{"formula": "ZnPd14As", "sg": "#38", "case": "substitutional Ag on the Pd site (Ag_{Pd}) (site 1 of 7), 1 in 28", "xc": "DFT (r2SCAN)", "lattice constant a [angstrom]": 8.931, "lattice parameter b [angstrom]": 5.786, "lattice parameter c [angstrom]": 9.275, "average distance from the dopant site to its 12 nearest neighbors [angstrom]": 2.828, "lattice volume change on a per-atom basis [%]": 0.453}
{"formula": "NaKCsP", "sg": "#164", "xc": "DFT (LDA)", "electron effective mass m* [m0]": 0.17}
{"formula": "ZrCaGe2O7", "sg": "#5", "xc": "DFT-PBEsol", "highest Gamma-point phonon wavenumber of the calculated cell [cm-1]": 885.7}
{"formula": "MgCs2Cl4", "sg": "#139", "xc": "TPSS", "remark": "doubtful: it includes the strain energy of another functional's geometry", "heat of formation [eV per atom]": -2.03}
{"formula": "paolovite (SnPd2)", "case": "substitutional Bi on the Sn site (Bi_{Sn}), 1 in 8", "xc": "MS-B86bl", "electronic DOS in a window of about ±0.4 eV centered on the Fermi energy [states/eV per atom]": 0.379}
{"formula": "Ge3Si2C", "sg": "#119", "xc": "DFT (LDA)", "electronic DOS in a window of about ±0.2 eV centered on the Fermi energy [states/eV per atom]": 0.048, "polycrystalline shear modulus in the Voigt-Reuss-Hill approximation [GPa]": 74.00, "isotropic Young's modulus in the Voigt–Reuss–Hill (VRH) scheme [GPa]": 180.3, "C11 [GPa]": 208.4, "C12 [GPa]": 40.23, "C13 [GPa]": 67.50}
{"formula": "InCaSrN", "sg": "#63", "case": "substitutional Mg on the Ca site (Mg_{Ca}), 1 in 8", "xc": "SevenNet-l3i5 (machine-learned potential)", "substitution energy E_sub [eV]": 0.41}
{"formula": "Cd7Se6Te", "sg": "#160", "case": "neutral vacant Se site (Va_{Se}) (site 6 of 6), 42-atom cell", "xc": "DFT-PBEsol", "theoretical highest occupied to lowest unoccupied eigenvalue gap [eV]": 0.102}
{"formula": "ordered TiCl1.5I1.5", "sg": "#189", "xc": "DD-PBE0", "theoretical widest gap in the density of states around E_F [eV]": 1.873, "theoretical highest occupied to lowest unoccupied eigenvalue gap [eV]": 1.873}
{"formula": "silver fluoride (AgF)", "sg": "#194", "case": "substitutional Cd on the Ag site (Cd_{Ag}), 1 in 18", "xc": "hybrid DFT (HSE06)", "theoretical widest gap in the density of states around E_F [eV]": 1.285, "theoretical highest occupied to lowest unoccupied eigenvalue gap [eV]": 0.000, "measured": "undoped AgF (phase not stated): band gap = 2.8 eV (single crystal, indirect)"}
{"formula": "scandium tantalate (ScTaO4)", "sg": "#65", "xc": "DFT (r2SCAN)", "remark": "doubtful", "electron effective mass m* [m0]": 0.86}
{"formula": "Pt3CaB", "sg": "#187", "case": "neutral O interstitial (O_{i}), 30-atom cell", "xc": "hybrid DFT (HSE06)", "electronic DOS in a window of about ±0.4 eV centered on the Fermi energy [states/eV per atom]": 0.216}
{"formula": "Bi2AuLa", "sg": "#129", "case": "substitutional Ag on the Au site (Ag_{Au}), 1 in 8", "xc": "AM05", "electronic DOS in a window of about ±0.4 eV centered on the Fermi energy [states/eV per atom]": 0.387}
{"formula": "Ni2Pt2CoSi4", "sg": "#156", "xc": "DFT-PBEsol", "electronic DOS in a window of about ±0.2 eV centered on the Fermi energy [states/eV per atom]": 0.476, "polycrystalline shear modulus in the Voigt-Reuss-Hill approximation [GPa]": 23.70, "isotropic Young's modulus in the Voigt–Reuss–Hill (VRH) scheme [GPa]": 67.63, "C11 [GPa]": 235.3, "C12 [GPa]": 136.0, "C13 [GPa]": 99.87}
{"formula": "CrW5Mo3", "sg": "#44", "xc": "DFT-PBEsol", "cell volume per atom [Å3/atom]": 15.1}
{"formula": "Sn2VSe6", "sg": "#148", "case": "2D sheet, 2 layers", "xc": "rev-vdW-DF2", "WF [eV]": 5.90}
{"formula": "GaFe4Hf5", "sg": "#123", "xc": "DFT-PBEsol", "heat of formation [eV per atom]": -0.35}
{"formula": "Ag2SiTe3", "sg": "#9", "xc": "DFT-PBEsol", "Θ_D (elastic) [K]": 174.0}
{"formula": "Ga3InPAs3", "sg": "#1", "case": "(010) face, 6.0 Å film", "xc": "DFT (LDA)", "remark": "doubtful: it includes the strain energy of another functional's geometry", "specific surface energy [J/m2]": 0.80}
{"formula": "PtTi5", "sg": "#65", "xc": "DFT-PBEsol", "electronic DOS in a window of about ±0.4 eV centered on the Fermi energy [states/eV per atom]": 1.336}
{"formula": "InZnAgSe3", "sg": "#8", "case": "(010) face, 6.2 Å film", "xc": "BEEF-vdW", "ionization potential [eV]": 5.74}
{"formula": "Sn2PbBaO6", "sg": "#25", "case": "neutral Ba interstitial (Ba_{i}), 40-atom cell", "xc": "DFT (r2SCAN)", "greatest distance moved by any host atom [angstrom]": 0.972}
{"formula": "IrScBaO6", "sg": "#149", "case": "(11-20) face, 5.3 Å film", "xc": "r2SCAN+rVV10", "specific surface energy [J/m2]": 0.83}
{"formula": "RhMg2", "sg": "#189", "xc": "rev-vdW-DF2", "remark": "doubtful: it includes the strain energy of another functional's geometry", "heat of formation [eV per atom]": -0.36}